Simulation summary

Calculations on Ir2Au (I4/mmm) (on the lattice of Ir2Pt) with DFT (LDA) yield a mean density of states in a window of roughly ±0.2 eV centred on EF of 0.995 states/eV per atom and an average Fermi velocity of 4.331 10⁵ m/s.